Task: estimate the HSE06 on r²SCAN geometries result for an In atom (bonded to 5 O; 2.96 Å from the defect) at interstitial H (charge -1; as H on metal; nearest metals Zn at 1.7 Å, Zn at 1.7 Å, Ga at 2.2 Å, In at 2.8 Å and In at 3.0 Å) in InGaZnO4 (amorphous) (remark: such values missed their lab check, which had only other elements; a learned potential made the glass; usually not the lowest form at this charge).
Answer: quadrupole coupling constant C_Q of ¹¹⁵In 180 MHz

Task: estimate the LAK on r²SCAN geometries result for an In atom (with a share of the trapped electrons; neighbours O at 2.09, 2.14, 2.14 and 2.28 Å; nearest metal In at 3.08 Å; 1.81 Å from the defect) at an O vacancy holding one H (charge -1; as H on metal; the missing O was bonded to 3 In; nearest metals In at 1.8 Å, In at 1.9 Å, In at 2.2 Å, In at 3.5 Å and In at 3.5 Å) in amorphous In2O3 (remark: such values missed their lab check, which had only other elements; a learned potential made the glass; it may ionize in a larger cell; metals trap two of the electrons, and in HSE06 such forms are almost never as stable as charge +1).
Answer: quadrupole coupling constant C_Q of ¹¹⁵In -212 MHz and electric-field-gradient (EFG) asymmetry η 0.81

Task: estimate the r²SCAN result for an In atom (bonded to 6 O; 2.53 Å from the defect) at interstitial H (charge -1; as a hydroxyl; nearest metals In at 2.4 Å, In at 2.5 Å, In at 2.5 Å, In at 2.6 Å and In at 3.1 Å) in In-Ga-Zn oxide (amorphous, 10:1:1 metal atomic ratio) (remark: such values missed their lab check, which had only other elements; a learned potential made the glass; it may ionize in a larger cell; metals trap two of the electrons, and in HSE06 such forms are almost never as stable as charge +1; includes a lasting rearrangement of the glass).
Answer: quadrupole coupling constant C_Q of ¹¹⁵In -159 MHz and electric-field-gradient (EFG) asymmetry η 0.34

Task: estimate the r²SCAN result for an In atom (bonded to 6 O at 2.11 to 2.29 Å) in amorphous In-Ga-Zn oxide (In:Ga:Zn = 3:1:2) (defect-free, quenched sample 6) (remark: such values missed their lab check, which had only other elements; a learned potential made the glass).
Answer: quadrupole coupling constant C_Q of ¹¹⁵In -182 MHz and electric-field-gradient (EFG) asymmetry η 0.61

Q: What does LAK on r²SCAN geometries give for an In atom (bonded to 5 O at 2.05 to 2.23 Å) in non-crystalline In-Ga oxide of metal composition In:Ga = 3:1 (quenched structure 3, no defects) (remark: such values missed their lab check, which had only other elements; a learned potential made the glass)?
A: The quadrupole coupling constant C_Q of ¹¹⁵In is 171 MHz.

Task: estimate the HSE06 on r²SCAN geometries result for an In atom (bonded to 5 O; 3.91 Å from the defect) at an O vacancy holding two H (charge 0; as two H on metals; the missing O was bonded to 4 In; nearest metals In at 2.1 Å, In at 2.2 Å, In at 2.2 Å, In at 2.3 Å and Zn at 3.5 Å) in non-crystalline In-Zn oxide of metal composition In:Zn = 1:1 (remark: such values missed their lab check, which had only other elements; a learned potential made the glass).
Answer: quadrupole coupling constant C_Q of ¹¹⁵In 218 MHz

Task: estimate the HSE06 on r²SCAN geometries result for an In atom (bonded to 6 O at 2.14 to 2.28 Å) in In-Ga-Zn oxide (amorphous, 2:1:1 metal atomic ratio) (quenched structure 2, no defects) (remark: such values missed their lab check, which had only other elements; a learned potential made the glass).
Answer: quadrupole coupling constant C_Q of ¹¹⁵In 130 MHz

Task: estimate the HSE06 on r²SCAN geometries result for an In atom (bonded to 5 O and 1 H; to 6 O without the defect; 2.32 Å from the defect) at an O vacancy holding one H (charge -1; as H on metal; the missing O was bonded to 3 In and 1 Ga; nearest metals Ga at 1.7 Å, In at 2.4 Å, In at 2.6 Å, In at 2.9 Å and In at 3.4 Å) in amorphous In-Ga-Zn oxide (In:Ga:Zn = 3:1:1) (remark: such values missed their lab check, which had only other elements; a learned potential made the glass; it may ionize in a larger cell; metals trap two of the electrons, and in HSE06 such forms are almost never as stable as charge +1; includes a lasting rearrangement of the glass).
Answer: quadrupole coupling constant C_Q of ¹¹⁵In -258 MHz

Task: estimate the LAK on r²SCAN geometries result for an In atom (with a share of the trapped electrons; neighbours O at 2.15, 2.16, 2.16, 2.27 and 2.52 Å; nearest metal In at 3.09 Å; 1.73 Å from the defect) at an O vacancy (charge 0; the missing O was bonded to 3 In and 1 Zn; nearest metals In at 1.7 Å, In at 2.1 Å, Zn at 2.4 Å, In at 2.7 Å and Zn at 3.1 Å) in In-Ga-Zn oxide (amorphous, 4:2:3 metal atomic ratio) (remark: such values missed their lab check, which had only other elements; a learned potential made the glass; it may ionize in a larger cell).
Answer: quadrupole coupling constant C_Q of ¹¹⁵In 109 MHz and electric-field-gradient (EFG) asymmetry η 0.85

Task: estimate the LAK on r²SCAN geometries result for an In atom (bonded to 6 O at 2.01 to 2.55 Å) in non-crystalline In-Ga oxide of metal composition In:Ga = 1:2 (quenched structure 1, no defects) (remark: such values missed their lab check, which had only other elements; a learned potential made the glass).
Answer: quadrupole coupling constant C_Q of ¹¹⁵In -236 MHz

Task: estimate the LAK on r²SCAN geometries result for an In atom (bonded to 5 O; to 6 O without the defect; 2.77 Å from the defect) at an O vacancy (charge +2; the missing O was bonded to 3 In and 1 Ga; nearest metals Ga at 1.6 Å, In at 2.1 Å, In at 2.5 Å, In at 2.8 Å and In at 3.3 Å) in In-Ga-Zn oxide (amorphous, 4:1:1 metal atomic ratio) (remark: such values missed their lab check, which had only other elements; a learned potential made the glass).
Answer: quadrupole coupling constant C_Q of ¹¹⁵In -121 MHz

Q: What does r²SCAN give for an In atom (bonded to 6 O; 3.25 Å from the defect) at interstitial H (charge +1; as a hydroxyl; nearest metals Zn at 2.4 Å, Zn at 2.5 Å, Zn at 2.5 Å, Zn at 2.5 Å and In at 2.6 Å) in non-crystalline In-Zn oxide of metal composition In:Zn = 1:3 (remark: such values missed their lab check, which had only other elements; a learned potential made the glass)?
A: The quadrupole coupling constant C_Q of ¹¹⁵In is -242 MHz and the electric-field-gradient (EFG) asymmetry η is 0.21.